DFT results

orthorhombic Si2 Y6 Zn1 in Immm; r²SCAN; net magnetization: 0.0 μB per atom
tetragonal Ag4 Al2 Sc1 Ti1 in P4/mmm; r²SCAN (remark: metallic, and in good metals electrons carry most of the heat); electronic heat conductivity λ$_e$ at 300 K by the Wiedemann–Franz–Lorenz law: 37 W/m·K; ratio of bulk modulus to shear modulus: 3.30; longitudinal sound velocity: 4.79 km/s; transverse sound velocity: 2.22 km/s; mean sound velocity v$_m$: 2.51 km/s; characteristic Debye temperature Θ: 290 K; minimal lattice thermal conductivity (k$_{min}$): 0.78 W/m·K
orthorhombic B3 Cu2 Ir3 Pt1 in Amm2; r²SCAN; average atomic basin volume of iridium from Bader analysis: 15.4 Å³; average atomic basin volume of platinum from Bader analysis: 15.9 Å³; average atomic basin volume of copper from Bader analysis: 10.9 Å³; average atomic basin volume of boron from Bader analysis: 6.1 Å³
orthorhombic F8 Na3 Ti1 in Cmcm; r²SCAN; E above hull: 26 meV/atom; cohesive energy (E$_{coh}$): 4.32 eV/atom; volumetric mass density: 2.80 g/cm3
monoclinic Ba1 Se2 in C2/c; r2SCAN+rVV10; elastic constant C$_{44}$: 21.0 GPa; elastic constant C$_{55}$: 7.7 GPa; elastic constant C$_{66}$: 11.8 GPa; elastic constant C$_{15}$: 2.4 GPa; elastic constant C$_{25}$: 2.8 GPa; elastic constant C$_{35}$: 1.1 GPa
monoclinic B2 Na2 O10 Te1 Y2 in P2$_1$/c; r²SCAN; hole mass 3° off the a-axis: 7.5 mₑ; effective mass of holes in the b direction: 27 mₑ; valence-band hole effective mass at an angle of 3° to the reciprocal axis c*: 37 mₑ
Ca4Pd2PtAg in R-3m; r²SCAN; average atomic basin volume of calcium from Bader analysis: 13.6 Å³; average atomic basin volume of palladium from Bader analysis: 30.2 Å³; average atomic basin volume of platinum from Bader analysis: 32.9 Å³; average atomic basin volume of silver from Bader analysis: 29.4 Å³
Y2Ni3PtGa2 in P3m1; r²SCAN; ρλ along the worst axis: 19.0 ×10⁻¹⁶ Ω m²
triclinic ordered Ge$_{0.0625}$Si$_{0.9375}$ in P1; r²SCAN; modulus of rigidity (G): 68.0 GPa; modulus of elasticity in tension: 165 GPa; Poisson coefficient: 0.21; volumetric mass density: 2.52 g/cm3; bulk modulus under hydrostatic loading: 95.4 GPa; universal anisotropic index: 0.23
monoclinic Ca1 Cu1 Ge2 O6 in C2/c; HSE; highest Cu on-site moment magnitude within atom-centered spheres: 0.79 μB
monoclinic Cr1 Nb1 S5 in P2$_1$/m; r2SCAN+rVV10; electronic density of states at the Fermi level N(E$_F$): 0.25 per eV per atom
monoclinic As2 Na3 O14 Sb3 in P2$_1$/c; r2SCAN + SOC; VB spin splitting: 0.00 meV; valence-band spin-splitting strength α$_v$: 0.00 eV Å; conduction band spin-splitting energy: 0.00 meV; CB spin-splitting coefficient α: 0.00 eV Å